Simulation summary

| crystal | symmetry | system | method | remark | result | experiment |
|---|---|---|---|---|---|---|
| amorphous phase of In-Ga-Zn-O with 3:1:2 cation stoichiometry | - | Zn atom (bonded to 4 O; 3.82 Å from the defect) at an O vacancy (charge +2; the missing O was bonded to 3 In and 1 Zn; nearest metals Zn at 1.9 Å, In at 2.3 Å, In at 2.4 Å, In at 2.6 Å and In at 3.4 Å) | HSE06 on r²SCAN geometries | such values missed their lab check; a learned potential made the glass; includes a lasting rearrangement of the glass | ⁶⁷Zn quadrupolar coupling constant C_Q 34.9 MHz | - |
| isolated Na atom on substrate-free 1H-WS$_{2}$ single layer with a same-side S vacancy pair on nearest-neighbour sites of the upper face | - | where it lands from above | r²SCAN+rVV10 | this method missed its lab check | Δz from the sheet mid-plane (positive upward) 2.81 angstrom | - |
| MgO | Fm-3m | C on O's site, charge 0, spin 1, about D3d symmetry, nucleus: Mg with 5 O at 2.04 to 2.14 Å and 1 C at 2.18 Å, 2.18 Å from the atom with the most spin, mean of 6 alike | PBEsol on HSE06 geometries | the isotropic part lacks core polarization | isotropic part of the ²⁵Mg hyperfine tensor -3.84 MHz; ²⁵Mg axial hyperfine parameter b (A∥ = a + 2b) -0.94 MHz | - |
| WCl$_{6}$ adsorbed on (112)-oriented, Si-terminated tetragonal WSi$_{2}$ after prior adsorption of 18.5 W atoms/nm² | - | 1.24 nm² cell | r²SCAN+rVV10//rev-vdW-DF2 | the same calculation in rev-vdW-DF2 missed its lab check on clean surfaces; an adsorbed state may be short-lived; it may split as it lands; the layer is metastable | E$_{ads}$ (negative if bound) -6.55 eV | - |
| 4H-SiC | P6$_{3}$mc, #186 | As$_{\mathrm{Si}}$-N$_{\mathrm{C}}$ complex, 4H polytype, charge +1, spin 1/2, on the hexagonal site of C and the quasi-cubic site of Si, about Cs symmetry, nucleus: C with 4 Si at 1.88 to 1.89 Å, 4.69 Å from the atom with the most spin | r²SCAN on HSE06 geometries | in a test radical the isotropic part was over 25% off the all-electron value | A$_{iso}$(¹³C) 15.8 MHz; ¹³C anisotropic hyperfine parameter b (A∥ = a + 2b) 1.73 MHz | - |
| single Li atom on freestanding 1H-MoS$_{2}$ monolayer with an S divacancy formed by removing the top and bottom S atoms of one column | - | where it lands | r²SCAN+rVV10 | this method missed its lab check | distance from the sheet's mid-plane 2.54 angstrom | - |
| clean (001) surface of silicon with 2×1 periodicity | - | reaction Si4H10(g) → Si2H5* + Si2H5* (dissociative adsorption; the two halves go to facing atoms of two dimer rows) at whichever two nearby dimer atoms give the lowest path (bare Si and bare Si), 2.36 nm² cell | HSE06-D3(BJ)//r²SCAN+rVV10 | r2SCAN+rVV10 missed its lab check on barriers; a lower path may exist; a state with two lone dangling bonds may have a lower, spin-polarized form | forward reaction barrier from the adsorbed state 0.35 eV; energy of the transition state above the separated reactants -0.94 eV; E$_{a}$,rev 1.84 eV; overall energy barrier (largest rise from any state to a later one) 0.35 eV | - |
| bare W(110) | - | MoCl5 adsorbed on a full inhibitor layer of trimethoxy(propyl)silane (bound by Si(nPr)(OMe)3 → SiC5H13O2* + CH2O* + ½ H2; 2.0 per nm²), 1.48 nm² cell | transition-state theory on optB88-vdW//r²SCAN+rVV10 | not checked against measurements; the reference layer relaxed to a lower form; with estimated vibrations | activation energy of non-dissociative desorption at 400 °C (Arrhenius) 2.41 eV; log10(k$_{des}$/s⁻¹) for molecular desorption at 250 °C -4.6; log10(k$_{des}$/s⁻¹) for molecular desorption at 400 °C 0.6; log10(k$_{des}$/s⁻¹) for molecular desorption at 550 °C 3.9 | - |
| cubic Cu | Fm$\bar{3}$m, #225 | under a constant hydrostatic tension of 2 GPa | RPBE | - | a 3.694 angstrom | Cu (fcc, Fm-3m) at ambient pressure: a = 3.615 Å |
| wurtzite AlN | - | As$_{\mathrm{N}}$, neutral | PBEsol | - | shortest As–Al distance around As (×3) 2.22 angstrom; stretching force constant between arsenic and each of its 3 nearest aluminum atoms 14.0 eV/Å²; As–Al distance (4th nearest Al atom) 2.27 angstrom; spring constant along the line from arsenic to the 4th closest aluminum atom 10.8 eV/Å² | - |
| β-Si3N4(0001) with 6.0 NH2 and 6.0 NH per nm² | - | band of the rock of NH2 bonded to Si (3 modes per cell) at the reacting site before the step N-H* + Hf(OMe)4 → N-Hf(OMe)3* + MeOH, 1.5 nm² cell | PBEsol | not checked against measurements; less sure, as it couples to atoms that were held; rough, from few k-points | sum of the two in-plane components of the infrared intensity per cell 600 km/mol | - |
| t-HfO$_{2}$:Sc (P42/nmc) with 12.5% Sc on the cation sublattice and 3.12% charge-compensating V_O on the O sublattice | - | clamped to the polar phase's (111) plane at -2% biaxial strain, in its own lowest orientation, one quasi-random Hf28Sc4O62 cell | PBEsol | not checked against measurements; the tetragonal cell is distorted, and is tetragonal only on average | shortest lattice parameter of the pseudocubic cell 5.045 angstrom; median of the three pseudocubic lattice parameters 5.049 angstrom; pseudocubic long-axis length 5.121 angstrom | - |
| gas-phase ion-pair formation e⁻ + SiMe2(NEt2) → SiMe2⁻ + NEt2⁺ (rearranged) + e⁻ | - | - | r²SCAN-D4//ωB97X-D3(BJ) | not checked against measurements | E$_{th}$ (thermochemical, 0 K) 7.53 eV | - |
| wurtzite Al$_{0.75}$Sc$_{0.25}$N alloyed with Ti at 8.33% of the metal sites and C at 8.33% of the non-metal sites | - | stress-free, one quasi-random Al32Sc12Ti4C4N44 cell, single domain | r²SCAN+rVV10 | not checked against measurements | elastic stiffness coefficient c11 (Voigt notation) 318 GPa; elastic stiffness coefficient c12 (Voigt notation) 155 GPa; elastic stiffness coefficient c13 (Voigt notation) 132 GPa; elastic stiffness coefficient c33 (Voigt notation) 220 GPa; elastic stiffness coefficient c44 (Voigt notation) 108 GPa | - |
| amorphous In-Zn oxide (In:Zn = 1:5) | - | O atom (bonded to 1 In and 3 Zn; 3.12 Å from the defect) (the higher in shift of 2 such) at an O vacancy (charge 0; the missing O was bonded to 3 In; nearest metals In at 1.8 Å, In at 1.9 Å, In at 2.3 Å, Zn at 3.1 Å and Zn at 3.2 Å) | r2SCAN | not checked against measurements; a learned potential made the glass; with the core hole its sign may differ | O 1s binding energy shift in the initial-state approximation, relative to the O mean in the pristine film 0.13 eV; initial-state O 1s core-level binding energy shift relative to the same atom in the defect-free structure -0.02 eV | - |
| N_O in amorphous In-Ga-Zn-O (In:Ga:Zn = 1:1:4) | - | at an O site originally bonded to Ga at 1.84 Å, Ga at 1.88 Å, Zn at 2.02 Å, Zn at 2.25 Å, Fermi level at the conduction band minimum, against ½N2 and ½O2 | HISS | a learned potential made the glass; not checked against measurements, and a related check on crystals missed; one site in one model | energy required to form the defect in charge state +1 5.54 eV | - |
| pristine α-Al$_{2}$O$_{3}$(0001) | - | surface Al atom (bonded to 3 O, and to F of the adsorbate; 0.2 Å above the adsorbate-free surface's top heavy atom; one of 2 alike) beside intact adsorbed hexafluoroacetylacetone (enol), coverage 0.73 per nm² | r²SCAN ΔSCF on r²SCAN+rVV10 geometries | its lab check passed, but had no case like this; at best metastable, as a reacted form is lower; a bond of the surface opens | XPS chemical shift of Al 2p3/2 from the substrate component 0.32 eV; initial-state Al 2p3/2 chemical shift referenced to the substrate signal -0.13 eV; core-hole screening contribution to the Al 2p3/2 BE shift relative to the substrate signal 0.45 eV | - |
| zinc-blende SiGe | - | B$_{\mathrm{Ge}}$-H$_{\mathrm{i}}$ complex, an ordered alloy, charge 0, C3v symmetry | RPBE at r²SCAN's lattice | - | H-B bond distance at the defect in the 64-site cell with one k-point 1.334 angstrom | - |
| cyclic C(CHCH)CHCHCHCHCH adsorbed on the Mo(321) surface | - | - | rev-vdW-DF2 | - | net atoms-in-molecules (AIM) charge of the adsorbate -1.80 e; work-function difference between the surface with and without the adsorbate, one adsorbate per 1.11 nm² -0.55 eV; upper end of the adsorbate's harmonic vibrational spectrum 3074 cm⁻¹ | - |
| hexagonal AlTi$_{2}$C | P6$_{3}$/mmc, #194 | B$_{\mathrm{i}}$ migration, at the highest saddle for diffusion in three dimensions, B next to 1 C and 2 Ti | r2SCAN | - | lower B vibrational frequency ħω normal to the jump path in a rigid host lattice 87 meV; energy ħω of the higher of the two B modes transverse to the diffusion path (frozen lattice) 99 meV | - |
| the Si adatom on Y-terminated CrB-type YSi(010) | - | ideal cut, lowest-energy termination | PBEsol | the same calculation in r2SCAN missed its lab check on pure metals' adatoms; this ideal face wouldn't be stable in equilibrium | E$_{m∥}$, migration barrier in the [001] direction 1.32 eV; migration barrier perpendicular to [001] 2.33 eV | - |
| O vacancy in the interface region of SiO$_{2}$ on Si(001), model 2 | - | 1.4 Å into the Si from interface 1, total charge 0, reaction: Si-Si + HF → Si-F + H-Si | HISS + transition-state theory with a kT/h prefactor | one path at one site in one model; may include a change elsewhere in the stack; not checked against measurements | order of magnitude, log10(k/s⁻¹), of the forward rate with zero-point vibrational energy correction at 125 °C -7.0; order of magnitude, log10(k/s⁻¹), of the forward rate with zero-point vibrational energy correction at 400 °C 1.3; log10(k$_{rev}$/s⁻¹) with zero-point energy correction at 125 °C -13.3; log10(k$_{rev}$/s⁻¹) with zero-point energy correction at 400 °C -2.4 | - |
| hexagonal Pd$_{2}$Si | P$\bar{6}$2m, #189 | 0.2 at.% excess Si | RPBE + transition-state theory with r²SCAN vibrations | the same calculation in r2SCAN missed its lab check on diffusion in compounds; the crystal distorts easily, so it may depend on the cell; a lower path may exist | E$_{a}$ of Pd net-transport diffusivity (not tracer) at 300 °C, ⊥ c 1.13 eV | - |
| the gas-phase dissociative ionization e⁻ + InMe(OMe)2 → In(OMe)2⁺ + CH3 + 2 e⁻ | - | - | r²SCAN-D4//ωB97X-D3(BJ) | not checked against measurements | E$_{th}$ (thermochemical, 0 K) 9.76 eV | - |
| reduced-density amorphous InGaZnO$_{4}$ (ρ = 5.24 g cm⁻³) | - | O atom (bonded to 2 In and 1 Ga at 1.88 to 2.16 Å), defect-free, quenched sample 8 | r²SCAN with semicore states | such values missed their lab check; a learned potential made the glass | ¹⁷O NMR quadrupolar coupling parameter C_Q 3.41 MHz | - |
| monoclinic ZrHfO$_{4}$ | Pc, #7 | Si$_{\mathrm{Hf}}$-H$_{\mathrm{i}}$ complex, polar orthorhombic phase, Hf and Zr in alternate (001) planes, charge -1, C1 symmetry, local vibrational mode: the 3rd highest of 6, a bend or wag of H across its bond to Si | r2SCAN | - | change in harmonic wavenumber when the defect's silicon-28 atom is replaced by silicon-30 -2.3 cm⁻¹; Δω$_{harm}$ (¹⁶O → ¹⁸O at an O site 1.64 Å from the defect Si) -15.0 cm⁻¹ | - |
| phosphosilicate glass with one P to eight Si (modelled as Si32P4O74) | - | reaction P-O + H2 → P-H + H-O of one molecule with one P-O bond, at one 1.58 Å bond picked for a low transition state, with the attacked P bonded to 4 O, and the leaving O to 1 P and 1 Si at an angle of 143° to the bond | PBE0-D3(BJ) on r²SCAN+rVV10 geometries | not checked against measurements; the glass is a bond-switching model | encounter complex energy relative to the infinitely separated molecule and glass -0.03 eV | - |
| polar orthorhombic (Pca21) ZrO2 with Mn on 9.38% of the cation sites and compensating vacancies on 4.69% of the O sites | - | stress-free, one quasi-random Zr29Mn3O61 cell, uniform polarization reversal with oxygen crossing the cation planes, through Pbcm | r²SCAN+rVV10 | a more distorted form of the stress-free polar phase is lower | mean anion displacement between the two polarization states, relative to the cations 0.799 angstrom; average effective charge carried by an anion during switching -1.99 e | - |
| gallium zinc oxide (amorphous, 1 Ga per 1 Zn) | - | O atom (neighbours Ga at 1.91 Å (which has 4 O), Ga at 1.91 Å (4 O), Zn at 2.01 Å (3 O), Zn at 2.14 Å (4 O); 2.68 Å from the defect) at an O vacancy holding one H (charge +1; as H on metal; the missing O was bonded to 1 Ga and 3 Zn; nearest metals Zn at 1.7 Å, Zn at 1.8 Å, Zn at 2.6 Å, Ga at 3.2 Å and Ga at 3.2 Å) | r2SCAN | not checked against measurements; a learned potential made the glass; includes a lasting rearrangement of the glass; without the cell's charged background, about 0.2 eV higher per unit of positive charge; with the core hole its sign may differ | O 1s binding energy shift in the initial-state approximation, relative to the O mean in the pristine film 0.86 eV; initial-state O 1s core-level binding energy shift relative to the same atom in the defect-free structure 0.96 eV | - |
| HN(CH$_{3}$)$_{2}$* dissociation to CH$_{3}$NHCH$_{2}$* + H* on Si-terminated RhSi(011), a MnP-type structure indexed with b < a < c | - | - | harmonic transition-state theory on rev-vdW-DF2 | this method missed its lab check on barriers | log10 of the forward rate constant in s⁻¹ at 200 °C -1.0; log10 of the forward rate constant in s⁻¹ at 300 °C 1.3; log10 of the forward rate constant in s⁻¹ at 400 °C 2.9; log₁₀(k_−1/s⁻¹), reverse step, per site with θ = 1 for each reacting adsorbate, T = 300 °C 6.0; log10 of the reactive sticking coefficient at 300 °C -2.4 | - |
| freestanding rutile-type TiO$_{2}$ (P42/mnm) nanosheet with (001) faces and a thickness of 10 cation layers | - | in-plane lattice relaxed, with areas as cut, bare | LDA on r²SCAN+rVV10 geometries | not checked against measurements; these methods wrongly put other TiO2 phases below rutile | energy relative to bulk rutile (P42/mnm) 411.1 meV per cation | - |
| bare cobalt(0001) | - | reaction WCl5 → WCl4* + Cl*, 0.84 nm² cell | rev-vdW-DF2//r²SCAN+rVV10 | not checked against measurements; its electronic state is in doubt | reaction energy to the adsorbed products relative to the separated reactants (annealed surface) -4.25 eV | - |